silicon (Si), substitutional Se adjacent to substitutional S (SeSi–SSi), most favourable atomic arrangement for each defect charge by HSE06 -> lowest of the three principal elastic dipole components, charge +1, Fermi level pinned to the VBM (positive = lattice dilation) -1.0 eV, middle principal elastic dipole moment at charge +1, Fermi level at VBM (sign convention: positive expands the crystal) -1.0 eV, maximum eigenvalue of the elastic dipole tensor P_ij for q = +1 and E_F = E_VBM (positive = expansive) 10.7 eV
amorphous Ga-Zn-O with Ga:Zn = 5:1, Ga atom (neighbours O at 1.79, 1.83, 1.87 and 1.89 Å; nearest metal Ga at 3.05 Å; 4.66 Å from the defect) at an O vacancy holding one H (charge 0; as H on metal; the missing O was bonded to 3 Ga; nearest metals Ga at 1.6 Å, Ga at 1.7 Å, Ga at 2.3 Å, Ga at 3.3 Å and Ga at 3.4 Å) by HSE06 on r2SCAN geometries (remark: a learned potential made the glass; this form is never the stable one in HSE06) -> site-projected s spin magnetisation (PAW sphere) 0.002 electrons, p-orbital spin population in the atom's PAW sphere 0.002 electrons, d component of the site-projected spin magnetisation (PAW sphere) 0.000 electrons
TiN(111) with a full layer of NH in place of the next N layer, band of the Mo-N stretch of N bonded to Mo and three Ti (mixed with the symmetric Ti-N stretch of N bonded to Mo and three Ti; one mode per cell) at the reacting site after the step N-H* + MoO2Cl2 → N-MoO2Cl* + HCl, cell area 0.9 nm² by rev-vdW-DF2 (remark: such values missed their lab check in r2SCAN+rVV10; an idealized termination; the product may have lower forms) -> harmonic frequency 785 1/cm
pristine GaN (10-10) facet, surface Ga atom (bonded to 3 N, and to O of the adsorbate; level with the adsorbate-free surface's top heavy atom; one of 2 alike) beside reacted HCOOH (split into CHO2 (on Ga) and H (on N)), areal coverage of 1.01 per square nanometer by r2SCAN ΔSCF on r2SCAN+rVV10 geometries (remark: its lab check passed, but had no case like this; its calibration, in a metal, may not carry over; other products may be lower) -> Ga 2p3/2 core-level binding energy (CLBE, from the surface's pre-adsorption vacuum level, aligned to one measured peak) 1121.81 eV
amorphous In-Zn-O with In:Zn = 1:3, In atom (bonded to 5 O at 2.08 to 2.22 Å), sample 5, generated by quenching, no defect introduced by r2SCAN with semicore states (remark: such values missed their lab check, which had only other elements; a learned potential made the glass) -> indium-115 quadrupolar coupling C_Q -167 MHz
gas-phase reaction [InMe2(OiPr)]2 → 2 InMe2(OiPr) by a collision-limit estimate on ωB97M-V//PBE0-D3(BJ) (remark: not checked against measurements) -> upper limit of log10 k∞ (k∞ in s⁻¹) at 200 °C -2.7, upper limit of log10 k∞ (k∞ in s⁻¹) at 300 °C 1.5
N-doped Σ3 (112)[1-10] symmetric tilt grain boundary of fcc Ir, interstitial segregant, 1.38 atoms/nm² of boundary by r²SCAN -> minimum N-Ir distance 1.97 Å, N solute Bader net charge -0.93 e, Δδ_n (normal expansion, relative to clean GB) 0.07 Å
Si dangling bond with mixed back-bonding (two C, one N) near nitrided-SiO2-covered 4H-SiC(11-20), 0.6 Å into the 4H-SiC from interface 1, total charge 0, reaction: Si-H + NH3 → Si-NH2 + H2 by RPBE (remark: one path at one site in one model; the bonds that change differ from those named; not checked against measurements) -> saddle-point energy measured from the neutral passivated site and a gas-phase NH3 molecule at infinite separation 2.35 eV
atomic F adsorbed on Al-terminated Al3Ti(110) precovered with 15.0 F per nm², surface cell area 1.4 nm² by rev-vdW-DF2 (remark: this method missed its lab check on clean surfaces; the surface itself rearranges; the layer rearranges into a higher form than its reference, and a lower one may exist; an adsorbed state may be short-lived; the layer has a lower arrangement that the search missed; may include a further rebuilding of the surface) -> adsorption energy, with more negative values meaning stronger binding -5.23 eV, ΔΔE_ads vs. clean surface (positive = weaker binding) 0.16 eV
transition state of the gas-phase ligand exchange Ir(acac)3 + AlH3 → IrH(acac)2 + AlH2(acac), singlet path; acac: acetylacetonate by ωB97X-D3(BJ) -> forming Al–O bond length 2.39 Å, Al–O Mayer bond order (forming bond) 0.16
manganese replacing aluminum at a Σ5 (210)[001] symmetrical tilt boundary in CsCl-structured RuAl, solute concentration per unit boundary area: 0.84 nm⁻² by r2SCAN + Landauer transport (remark: this method missed its lab check on pure metals' clean boundaries; what a magnetic solute adds depends strongly on the functional; may not be converged) -> added area-specific resistance vs. the undoped boundary 0.070 fΩ m², specific resistance 1.88 fΩ m², mean probability of electron backscattering at the interface 71.5 %, Landauer conductance per unit area 0.3805 ×10¹⁵ S/m²
polar orthorhombic ZrO2 containing Ce on 12.5% of the cation sites in a planar arrangement, adjacent cation planes normal to the a axis being filled in turn, Zr28Ce4O64 cell at its equilibrium lattice parameters by HSE06 (remark: not checked against measurements) -> tr(ε_∞)/3 4.80
W-for-Si substitution near the Si4O5N2/Si(001) interface, interface 2, depth 1.4 Å into a-Si4O5N2, CN(N) = 1, CN(O) = 3 by TASK (remark: one site in one model; shallow levels aren't counted; includes a wider rearrangement of the stack; its rebonding leaves an atom further out short of a bond) -> q(E_F = E_VBM), Si 1 e, q(E_F = E_C), Si -1 e
CH3CH2I(a) → CH3CHI(a) + H(a) on the Mo(110) surface with a preadsorbed bromine density of 5.3 atoms/nm², surface cell area 1.12 nm² by rev-vdW-DF2 (remark: this method missed its lab check on clean surfaces' barriers; the layer rearranges into a higher form than its reference, and a lower one may exist; the path may rise further; only an estimate, as no saddle converged; further bonds break past the saddle; the top lies below the separated reactants or products) -> transition-state energy relative to the adsorbed reactant 0.29 eV
clean Pd(111), C atom (in C2H5Zn; bonded to 3 H and C) of the adsorbed product of the step ZnEt2 → ZnEt* + Et*, areal coverage of 0.95 per square nanometer by r2SCAN ΔSCF on r2SCAN+rVV10 geometries (remark: not checked against measurements; the product may have lower forms) -> C 1s core-level shift vs. C bonded to 3 H and C in gaseous DEZ (adsorbate-free surface work function added) -1.20 eV, initial-state part of the C 1s shift (relative to C bonded to 3 H and C in gaseous ZnEt2, after adding the adsorbate-free surface's work function) 0.71 eV, final-state (screening) part of the C 1s shift (relative to C bonded to 3 H and C in gaseous ZnEt2, after adding the adsorbate-free surface's work function) -1.91 eV
gas-phase oxidative addition Rh(EtCp)(CO) + H2O → RhH(EtCp)(OH)(CO) by r2SCAN-D4//ωB97X-D3(BJ) (remark: the same calculation in ωB97M-V missed its lab check on activation energies) -> enthalpy of activation at 298 K (singlet pathway, from separated reactants) -16.2 kJ mol⁻¹
a-Si2N2O (1.7 NH2 nm⁻², 3.4 OH nm⁻², 3.4 NH nm⁻²), etch step (*N)(*O)2Si(NH2) + H2O(g) → (*O)2Si(NH2)(OH) + *NH (H2O breaking the Si-N back bond), site: Si, initial bonds: O 1.63 Å, O 1.64 Å, N 1.71 Å, N 1.72 Å, bond broken: 1.72 Å, cell area: 1.18 nm² by RPBE//r2SCAN+rVV10 (remark: not checked against measurements; its edge-sharing tetrahedra may be unusually reactive; one patch of a glass that a learned potential made; one site of one small amorphous model; the surface is metastable, as it has a lower form) -> E_rxn (product minus isolated reactants) 0.53 eV
adsorbate-free β-Ga2O3(010), Si atom (in Cl4Si2; bonded to 2 Cl and Si, and to O of the surface; Si-Cl 2.04 Å, Si-Si 2.36 Å, Si-surface O 1.60 Å) of reacted Si2Cl6 (split into Cl4Si2 (on O) and 2 × Cl (on Ga)), areal coverage of 0.73 per square nanometer by r2SCAN ΔSCF on r2SCAN+rVV10 geometries (remark: its lab check passed, but had no case like this; the surface is metastable, as it has a lower form; other products may be lower) -> Si 2p3/2 core-level binding energy (CLBE, from the surface's pre-adsorption vacuum level, aligned to one measured peak) 107.47 eV
isolated Pt adatom on Rh(111) under 1.5% biaxial tensile strain by RPBE (remark: the same calculation in r2SCAN+rVV10 missed its lab check on metal adatoms) -> E_ads (vs. isolated atom, negative = bound) -4.060 eV
gas-phase conversion of Ti(CH3CH(CH3)O)4 to Ti(CH3CH(CH3)O)3(SiH3) by Si2H6 with elimination of SiH3OCH(CH3)2 by r2SCAN-D4//ωB97X-D3(BJ) (remark: not checked against measurements) -> heat of reaction ΔH at 298 K 59.4 kJ mol⁻¹
ceria (CeO2) (Fm-3m), Cr in an interstitial position (Cr(i)) by HSE06 (remark: this charge state isn't settled) -> Cr–O nearest-neighbour bond length for charge +6 1.64 Å
diamond (carbon), H in an interstitial position adjacent to a C self-interstitial (H(i)–C(i)), total magnetization (μB): 0 for q = +1, 1 for q = 0 by DD-r2SCAN + one-dimensional multiphonon theory with HSE06 coupling (remark: other routes probably dominate; such values missed their lab check badly, and real capture can be far faster) -> σ_p(T = 300 K) for direct multiphonon capture of a hole at a defect of charge 0 5.6e-23 cm²
monoclinic hafnium oxide (P21/c), Zr atom occupying a Hf lattice site adjacent to a Sc atom occupying a Hf lattice site (ZrHf–ScHf), charge +1, spin 1, about C1 symmetry, nucleus: O with 3 Hf at 2.04 to 2.20 Å, 4.03 Å from the atom with the most spin by PBEsol on HSE06 geometries -> a_iso(¹⁷O) -5.37 MHz, anisotropic ¹⁷O hyperfine coupling constant b (A∥ = a + 2b) -9.33 MHz, electric quadrupole interaction constant eQV_zz/h of O-17 -2.07 MHz, ∫(ρ↑ − ρ↓) dV over the atom's Voronoi cell 0.125 electrons
clean Cu(111), Cl atom (in Cl2MoO; bonded to Mo, and to Cu of the surface; one of 2 alike) of the adsorbed product of the step MoO2Cl2 → MoOCl2* + O*, areal coverage of 1.14 per square nanometer by PBEsol ΔSCF on r2SCAN+rVV10 geometries (remark: its lab check passed, but had no case like this; not fully relaxed in its magnetic state; the product may have lower forms) -> Cl 2p3/2 core-level binding energy relative to E_F (calibrated against one experimental peak) 198.84 eV
Si0.5Ge0.5(100) surface with OH on the dimer Si and H on the dimer Ge, in a zigzag pattern along each row, band of the C-H stretch of CH3 bonded to N (one mode per cell) at the reacting site after the step O-H* + Hf(NMe2)4 → O-Hf(NMe2)3* + HNMe2, cell area 1.2 nm² by rev-vdW-DF2 (remark: one random arrangement of the alloy; the product may have lower forms) -> average interatomic distance in the bonds that stretch 1.110 Å
aqueous conversion of [Cd(H3SiO4)2(H2O)4] (octahedral, singlet, ligand bound by 2 O, protonated at O ×6) to [Cd(H3SiO4)2(H2O)3] (trigonal bipyramidal, singlet, ligand bound by 2 O, protonated at O ×6), balanced by liquid water; ligand, in any protonation state: silicate by PBE0-D3(BJ)/SMD//B3LYP-D4 with no outer waters (remark: not checked against measurements) -> standard free energy change ΔG° at 25 °C 6.1 kJ mol⁻¹
product-side complex on the gas-phase ligand-exchange pathway from VOCl3 + AlH(CH3)2 to VH(O)Cl2 + Al(CH3)2Cl, in the singlet electronic state by ωB97M-V//ωB97X-D3(BJ) (remark: not checked against measurements) -> relative enthalpy at 298 K (vs. separated reactants) -135.7 kJ mol⁻¹
hexagonal lanthanum oxide, O self-interstitial adjacent to an Al atom occupying a La lattice site (O(i)–Al(La)), charge +1, spin 1/2, about C1 symmetry, nucleus: La with 7 O at 2.34 to 2.82 Å, 5.02 Å from the atom with the most spin by DD-PBE0 on HSE06 geometries (remark: the isotropic part lacks core polarization) -> ¹³⁹La isotropic hyperfine coupling constant 10.4 MHz, anisotropic ¹³⁹La hyperfine coupling constant b (A∥ = a + 2b) 1.70 MHz
second transition state in the aqueous cleavage of the W-N bond of WO2(OH)-NHWO2OH (a cluster model of the oxidised surface of a nitride of W) by H2O2 (keeping its O-O bond), 3 further explicit waters, etchant at 1 mol/L, a path on which the metal first binds the new group; at this point: W-N breaks by ωB97M-V/SMD//B3LYP-D4 -> Wiberg bond index of the W–N bond to the leaving group 0.04, IAO atomic charge at the W centre 2.08 e, net atomic charge of the leaving N from IAO population analysis -0.92 e
silicon carbide (SiC) (P63mc), N_i at the Si-terminated core of the 30° Shockley partial of a basal-plane dislocation, 4H polytype, Burgers vector 1/3⟨1-100⟩, line along ⟨11-20⟩, glide plane (0001), core structure: glide set, with its core atoms paired along the line, one defect per 12.3 Å of line by r²SCAN (remark: this method missed its lab check in Si) -> defect–dislocation binding energy at E_F = E_V + 0.44 eV, positive for attraction 2.80 eV, defect–dislocation binding energy at E_F = E_V + 2.44 eV, positive for attraction 2.00 eV
α-cristobalite SiO2(101) terminated by 4.9 non-geminal single silanol groups per nm², reaction OH* + aniline → NHPh* + H2O (surface group's replacement), 1.63 nm² surface cell by RPBE//r2SCAN+rVV10 (remark: not checked against measurements) -> forward barrier, highest climb from a minimum to a saddle point 2.06 eV, reverse activation barrier, largest minimum-to-saddle rise 1.32 eV
Mo3Al (Pm-3n), Cr3Si-type structure, in tension along [100], other stresses relaxed by r²SCAN -> relative change in volume ΔV/V_0 under 1% tensile strain 0.6 %, relative change in volume ΔV/V_0 under 2.5% tensile strain 1.4 %, relative change in volume ΔV/V_0 under 5% tensile strain 2.9 %, relative change in volume ΔV/V_0 under 7.5% tensile strain 4.5 %, relative change in volume ΔV/V_0 under 10% tensile strain 6.1 %, relative change in volume ΔV/V_0 under 12.5% tensile strain 7.7 %